Computed values

Calculations on GaN (wurtzite), B content 8.33% of cation sites (film orientation (0001), -3% biaxial strain, single quasi-random Ga₄₄B₄N₄₈ supercell, lowest unconstrained path located for switching 48 formula units) with r²SCAN+rVV10 (remark: not checked against measurements) yield a transition-state energy for polarization switching, relative to the initial polar state of 129.6 meV per formula unit.
With ωB97M-V/SMD//B3LYP-D4, we obtain for the aqueous cleavage of the Ge-H bond of GeH(GeH3)2-H (a cluster model of germanium) by H3PO4 (3 further explicit waters, etchant at 1 mol/L, direct path with no adduct) (remark: this method missed its lab check; the change with temperature is unreliable; ωB97M-V's barriers for Ge and SiGe are far above those from measured etch rates) an overall free-energy barrier ΔG‡ (80 °C, largest climb from the reactants or any earlier minimum) of 161.3 kJ mol⁻¹, a log10 k (Eyring, per bond, k in s⁻¹, 80 °C, 1 M etchant) of -11.0, an overall free-energy barrier ΔG‡ (160 °C, largest climb from the reactants or any earlier minimum) of 176.8 kJ mol⁻¹ and a log10 k (Eyring, per bond, k in s⁻¹, 160 °C, 1 M etchant) of -8.4.
Calculations on the unimolecular decomposition of TiFCl₃(g) to TiFCl₂(g) and Cl(g) with ωB97M-V//ωB97X-D3(BJ) (remark: not checked against measurements) yield a BDE(0 K) of 3.67 eV.
Calculations on a regular Hf-O bond near the interface of HfO2 on Si(001) (1.7 Å into the amorphous HfO2 from interface 1, the upper (001) face of Si against HfO2, total charge 0, reaction: among the atoms of Hf-O + H2, a step that breaks Si-O and H-H and forms Si-H, O-Hf and O-H) with r²SCAN+rVV10 (remark: one path at one site in one model; a more direct path may be much lower; an end point may not be fully relaxed; more than one step, with one saddle converged; not checked against measurements) yield an E_a,rev of 0.95 eV.
Calculations on the C_Si–Cᵢ center in 4H-CSi (4H, q = +2, Cs symmetry) with PBEsol at r²SCAN's lattice yield a smallest bond length r(C–C) in the defect center of 1.408 angstrom.
With rev-vdW-DF2, we obtain for Mo((CH3)3CN)2(HN(CH3)2)(N(CH3)2)(NH) adsorbed on Mo/N-terminated β-Mo2N(001) (remark: this method missed its lab check) a formation energy referenced to solid Mo and gas-phase CH₄, NH₃ and H₂ of 5.36 eV.
Calculations on Pd_5 on single-layer MoS₂ (lowest-energy geometry found, no chemical reaction with the support) with PBEsol (remark: the same calculation in r2SCAN+rVV10 missed its lab check) yield an average adatom–adatom binding energy per atom of the cluster, isolated-adatom reference (positive = attractive) of 0.24 eV, a binding energy of one atom to the rest of the adsorbed cluster, relative to an isolated adatom (positive if bound) of 0.33 eV, an energy per atom relative to the bulk metal of 1.42 eV, an average energy per atom needed to remove all atoms of the cluster from the surface to vacuum as free atoms of 3.02 eV and a dissociation energy into adsorbed 3-atom and 2-atom clusters of 0.57 eV.
With HSE06 on r²SCAN+rVV10 geometries, we obtain for wurtzite-type GaN with strontium substituted on 12.5% and titanium on 12.5% of the cation sites (zero stress, one Ga₃₆Sr₆Ti₆N₄₈ special quasirandom structure (SQS)) (remark: this method missed its lab check) a calculated band gap E_g (counting any defect levels) of 2.27 eV.
With r²SCAN+rVV10 with PBEsol's Born charges and ε∞, we obtain for TiO₂:Mg (rutile, 1 Mg_Ti + 1 V_O in 8 f.u.) (lowest-energy configuration found, (001) film under 0% biaxial strain, space group Cm, ideal rutile axes with a ≤ b, single domain at 0 K and constant strain) (remark: this method missed its lab check; undoped rutile TiO2 comes out much too soft) a relative permittivity normal to the film between −1 and +1 MV/cm of 93.3, an induced out-of-plane polarisation at a field of 1 MV/cm, in the stiffer sense of 7.92 μC cm⁻² and an out-of-plane W_st at 1 MV/cm (stiffer field polarity) of 3.80 J/cm³.
With DD-PBE0, we obtain for N on O's site in amorphous InGaZnO4 (at an O site originally bonded to Ga at 1.91 Å, In at 2.14 Å, In at 2.26 Å, In at 2.33 Å) (remark: a learned potential made the glass; not checked against measurements, and a related check on crystals missed; one site in one model) an energy of reaction of ½N₂ with the oxygen vacancy of charge 0 to give a filled site of charge -1 (Fermi level at the bottom of the conduction band, negative if energetically favourable) of -0.59 eV and an energy of reaction of ½N₂ with the oxygen vacancy of charge +2 to give a filled site of charge -1 (Fermi level at the bottom of the conduction band, negative if energetically favourable) of -1.16 eV.
With r²SCAN-D4//PBE0-D3(BJ), we obtain for the gas-phase reaction Zn(SiMe3)Cl → ZnCl + SiMe3 a ΔH_diss(298 K) of the bond of 286.3 kJ mol⁻¹.
Calculations on NiI_ad → Ni_ad + I_ad on NiAl (110) (Al/Ni termination) with optB88-vdW//rev-vdW-DF2 (remark: the same calculation in rev-vdW-DF2 missed its lab check) yield a reaction barrier measured from the adsorbed reactant of 0.43 eV.